Simulation summary

B2Co3Gd (P6/mmm) by PBEsol+SOC => density of states within about 0.4 eV of the Fermi level 0.634 states/eV per atom, largest spin moment on one atom 6.742 μB, largest orbital moment on one atom, in size 0.033 μB
CSi6Sn3 (Imm2), at 1 gigapascals by HSE03 => density of states within about 0.2 eV of the Fermi level 0.108 states/eV per atom
beta-molybdenum digermanide (I4/mmm) by MS2 => density of states within about 0.2 eV of the Fermi level 0.160 states/eV per atom, mean Fermi velocity 4.095 10⁵ m/s
Ag2ScSr (P4/mmm) by TPSS (remark: doubtful: the average over energy may be far from the value at the Fermi level itself, and can even change the other way) => density of states within about 0.2 eV of the Fermi level 0.831 states/eV per atom
ordered Ta0.2Nb0.8 (I4/m) by r²SCAN+SOC => volume 18.0 Å³ per atom
RhSn2 (I4/mcm), +2% biaxial strain parallel to (001) by r²SCAN+D3(BJ) => calculated band gap 0.00 eV; vs lab value: unstrained RhSn2 (C16, I4/mcm): band gap = 0 eV (a metal, no gap)
In2GaAsSb2 (I-4m2) by PET-MAD-S 1.6 (machine-learned potential) (remark: without LO-TO splitting) => highest zone-center phonon 213 cm⁻¹
Ba3Cu2O4Se2Sr (I4mm) by r²SCAN+rVV10 => calculated band gap 0.00 eV
C54 TiGe2 (Fddd) by TASK => density of states within about 0.2 eV of the Fermi level 0.308 states/eV per atom
Mg3O4V (P2/c), under biaxial strain of -3.6% in the (100) plane, other dimensions fixed by r²SCAN0 => calculated smallest direct gap 5.342 eV, largest spin moment on one atom 2.587 μB
Sr2Ca2Ru4SiGe3 (I4mm), +2.4% biaxial strain in the (001) plane, other dimensions held by r²SCAN => mean distance to the nearest neighbour 2.662 Å, shortest distance from Ca to its first shell of neighbours 2.997 Å, longest distance from Ca to its first shell of neighbours 3.738 Å
Zn3Se2Te (Imm2) by PET-MAD-S 1.6 (machine-learned potential) => formation energy -0.77 eV per atom
clausthalite (lead selenide), under biaxial strain of +2.4% in the (110) plane, other dimensions fixed by r²SCAN => energy relative to the unstrained cell 12.04 meV/atom, mean in-plane stress, positive in tension 2.581 GPa
NiPdSn4 (P4/mmm) by SCAN => calculated band gap 0.00 eV
TlPbI3 (thallium lead iodide) (R-3) by PBEsol (remark: without LO-TO splitting) => highest zone-center phonon 96 cm⁻¹
ordered CdS0.6Se0.4 (I-4m2), uniaxial strain ε = +1% along [001] by HSE06 => lattice constant a 4.219 Å, lattice constant c 30.21 Å, density 5.041 g/cm³, mean distance to the nearest neighbour 2.586 Å, shortest distance from Cd to its first shell of neighbours 2.559 Å, longest distance from Cd to its first shell of neighbours 2.648 Å